{"compound": "interstitial O atom just below the stepped (211) surface of iridium", "system": "areal oxygen concentration 1.4 nm⁻², lowest-energy configuration with the atom in the first 2.15 Å below the surface", "method": "rev-vdW-DF2", "vertical offset of O above the highest atoms of the clean substrate [angstrom]": -1.96, "d_min(O–Ir) [angstrom]": 1.99, "Bader net atomic charge Q(O) [e]": -0.82}
{"compound": "interstitial O atom just below the stepped (211) surface of rhodium", "system": "4 O adatoms per cell (5.6 nm⁻²), the most weakly bound one moved to its preferred site between 2.15 and 4.3 Å deep while the rest remain adsorbed", "method": "rev-vdW-DF2", "vertical offset of O above the highest atoms of the clean substrate [angstrom]": -2.95, "d_min(O–Rh) [angstrom]": 1.91, "r(O···O) to the closest other O in the layer [angstrom]": 4.19, "Bader net atomic charge Q(O) [e]": -0.81}
{"compound": "O(ads) on the (Ni,Si)-terminated (010) face of NiSi", "system": "axes b < a < c, the most weakly bound atom of an adsorbed layer of 10.4 O atoms/nm² (6 per cell), with the others left on the surface, most stable site", "method": "rev-vdW-DF2", "vertical offset of O above the highest atoms of the clean substrate [angstrom]": 1.34, "d_min(O–Si) [angstrom]": 1.66, "r(O···O) to the closest other O in the layer [angstrom]": 2.54, "Bader net atomic charge Q(O) [e]": -1.52}
{"compound": "the transition state for diffusion of O into the Co/Si-terminated CoSi2(110) surface", "system": "the most weakly bound atom of an adsorbed layer of 4.9 O atoms/nm² (4 per cell), with the others left on the surface, between its most stable site up to 2.15 Å deep and that 2.15 to 4.3 Å deep", "method": "rev-vdW-DF2", "vertical offset of O above the highest atoms of the clean substrate [angstrom]": -1.99, "d_min(O–Si) [angstrom]": 1.72, "d_min(O–Co) [angstrom]": 1.88, "r(O···O) to the closest other O in the layer [angstrom]": 3.05, "Bader net atomic charge Q(O) [e]": -1.53}
{"compound": "transition state for diffusion of O into the Ni-terminated δ-Ni2Si(100) surface", "system": "axes b < a < c, the most weakly bound atom of an adsorbed layer of 9.6 O atoms/nm² (5 per cell), with the others left on the surface, between its most stable site on the surface and that up to 2.15 Å deep", "method": "rev-vdW-DF2", "remark": "magnetic, but relaxed without spin; the highest saddle may be that of a move along the surface; the saddle leads to a state with another adatom moved", "vertical offset of O above the highest atoms of the clean substrate [angstrom]": 0.36, "d_min(O–Si) [angstrom]": 1.70, "d_min(O–Ni) [angstrom]": 2.00, "r(O···O) to the closest other O in the layer [angstrom]": 2.49, "Bader net atomic charge Q(O) [e]": -1.24}
{"compound": "subsurface oxygen occupying an interstitial position in W(110)", "system": "6 O adatoms per cell (10.5 nm⁻²), the most weakly bound one moved to its preferred site between 2.15 and 4.3 Å deep while the rest remain adsorbed", "method": "rev-vdW-DF2", "vertical offset of O above the highest atoms of the clean substrate [angstrom]": -3.68, "d_min(O–W) [angstrom]": 1.97, "r(O···O) to the closest other O in the layer [angstrom]": 5.09, "Bader net atomic charge Q(O) [e]": -1.24}